Calculated properties

When a (01-12)-oriented surface of rhombohedral NaVSe2 [R-3m] (Se termination above NaV) is calculated with r2SCAN, the surface energy per unit area is 0.59 J m-2.
We ran r2SCAN with HSE06 band edges on the La_Ga defect in wurtzite GaN (in the growth that favours it most) and found that its defect formation energy of the +1 charge state for E_F at the valence band edge is 2.15 eV and its defect formation energy of the 0 charge state for E_F at the valence band edge is 2.49 eV.
When a (20-1)-oriented surface of monoclinic Ti3V2O9 [C2/c] (O termination above Ti, O, O, O, Ti, O, V2O, O, Ti, O, O, O, Ti, O, O and O, from the bulk band edges) is calculated with HSE06, the electron affinity χ is 4.11 eV.
When the V_O defect in rhombohedral Ba2Mg(BO3)2 [R-3m] (in the growth that favours it most) is calculated with r2SCAN with HSE06 band edges, the formation energy for E_F in the middle of the band gap is 1.92 eV.
We ran r2SCAN on a (100)-oriented surface of L10 MnGa [P4/mmm] (Mn termination above Ga and, on the other side, Ga termination above Mn) and found that its avg. surface energy γ_s is 1.53 J m-2 and its mean direction-averaged surface stress (tensile positive) is 1.1 N/m.
We ran r2SCAN with HSE06 band edges on the B_C defect in tetragonal Al2CS [I-42d] (in the growth that favours it most) and found that its formation energy for E_F in the middle of the band gap is 2.02 eV.
When the Li_Mg defect in tetragonal Ca2Mg2GeSi [P4mm] is calculated with r2SCAN with HSE06 band edges, the acceptor ionization energy (0/1−) is 0.01 eV and the (0/1−) acceptor level below the conduction band is 0.48 eV.
We ran r2SCAN on a (10-10)-oriented surface of hexagonal SmIr3B2 [P6/mmm] (SmIr termination above B) and found that its workfunction is 4.53 eV.
When the Sc_i defect in orthorhombic Sc2SeS2 [Immm] is calculated with r2SCAN with HSE06 band edges (remark: further charges may be stable), the zero-phonon line for hole capture in charge state +2 is 1.59 eV, the relaxation energy for hole capture in charge state +2 is 0.30 eV, the average phonon energy ⟨ħω⟩ for hole trapping at a defect of charge +2 is 31 meV, the lower bound on the Huang–Rhys factor S for hole capture in charge state +2 is 9.5, the classical NMP hole-capture barrier (initial charge state +2) is 1.41 eV and the luminescence band maximum for radiative capture of a hole by the defect with charge +2 is 1.29 eV.
We ran r2SCAN+rVV10 with HSE06 band edges on the Ge_P defect in orthorhombic BaP4Te2 [Pnma] (site 4c at 0.38 0.25 0.12) and found that its unpaired-electron count n_unp at a net charge of +1 is 0.00, its unpaired-electron count n_unp at a net charge of 0 is 1 and its unpaired-electron count n_unp at a net charge of -1 is 0.00.
We ran r2SCAN on a random alloy of TiC0.733N0.267 [Fm-3m] and found that its V/N is 9.9 Å3/atom.
When a (103)-oriented surface of tetragonal SrCu2(BO3)2 [I-42m] (SrCu2(BO3)2 termination above O, from the bulk band edges) is calculated with r2SCAN, the VBM depth below vacuum is 4.60 eV.
When a dilute Ni solute in WC-type MoN [P-6m2] is calculated with r2SCAN (remark: it replaces Mo), the ΔH_soln (at solute saturation) is 0.66 eV and the change in volume on solute incorporation is -1.5 Å³ per solute atom.
When a (101)-oriented surface of tetragonal Sr2CuGaO3S [P4/nmm] (O termination above Ga) is calculated with r2SCAN, the perpendicular relaxation of the outermost oxygen atoms away from the slab's central plane is 0.04 Å.
When the (100) surface of CrF5 [Pbcm] (ending in F over 2 F) is calculated with r2SCAN+U+rVV10, the perpendicular relaxation of the outermost fluorine atoms away from the slab's central plane is 0.04 Å.
We ran r2SCAN with HSE06 band edges on Te vacancy in Ag2Ga2TeS3 [C2] and found that its (2+/0) transition level above the valence band is 0.76 eV, its (2+/0) transition level below the conduction band is 1.15 eV, its acceptor ionization energy (0/1−) is 1.23 eV, its (0/1−) acceptor level below the conduction band is 0.68 eV, its (1−/2−) double acceptor level above the valence band is 1.66 eV and its (1−/2−) double acceptor level below the conduction band is 0.26 eV.
We ran HSE06 on the N_O defect in α-Ga2O3 [R-3c] and found that its zero-phonon line for electron capture in charge state 0 is 2.41 eV, its Franck-Condon shift d_FC for capture of an electron by a center of charge 0 is 1.37 eV, its mean phonon energy ħω for electron capture at q = 0 is 57 meV, its lower bound on the HR factor for electron capture at charge 0 is 23.9, its classical activation energy for non-radiative electron capture by a centre of charge 0 is 0.20 eV and its free-to-bound emission peak (radiative electron capture, initial q = 0) is 1.04 eV.
We ran HSE06 on the S_N defect in monoclinic Sr2NbN3 [C2/c] (site 8f at 0.17 0.34 0.37) and found that its (1+/0) donor level above the valence band is 2.39 eV, its donor ionization energy (1+/0) is 0.97 eV, its acceptor ionization energy (0/1−) is 2.82 eV and its (0/1−) acceptor level below the conduction band is 0.54 eV.
When a (010)-oriented surface of orthorhombic Ag2ZnI4 [Pmn21] (Ag2I2 termination above Zn) is calculated with r2SCAN+rVV10, the perpendicular relaxation of the outermost silver atoms away from the slab's central plane is -0.84 Å and the perpendicular relaxation of the outermost iodine atoms away from the slab's central plane is 0.24 Å.
We ran HSE06 on B on Si's site next to B on Si's site in diamond cubic Si [Fd-3m] (remark: shallow levels aren't counted) and found that its highest stable charge state is 0 e and its lower limit of the stable charge-state range is -2 e.
We ran r2SCAN on orthorhombic Sn3SbF9 [Pbcm] and found that its V/N is 17.4 Å3/atom.
When F vacancy in Ba3HfF10 [Cmcm] (site 8f at 0 0.4 0.04) is calculated with r2SCAN with HSE06 band edges, the (1+/0) donor level above the valence band is 7.54 eV, the donor ionization energy (1+/0) is 1.41 eV, the acceptor ionization energy (0/1−) is 8.45 eV and the (0/1−) acceptor level below the conduction band is 0.50 eV.
When the F_O defect in rhombohedral Bi6WO12 [R-3] (site 18f at 0.04 0.17 0.88, in the growth that favours it most) is calculated with r2SCAN+rVV10 with HSE06 band edges (remark: further charges may be stable), the defect formation energy of the +1 charge state for E_F at the valence band edge is -1.66 eV.
When a (011)-oriented surface of triclinic C3H4KN3OS3 [P-1] (H (out of HN) termination above S (out of HS), H (out of HS), N (out of HN) and C) is calculated with r2SCAN+rVV10, the perpendicular relaxation of the outermost hydrogen atoms away from the slab's central plane is 0.04 Å.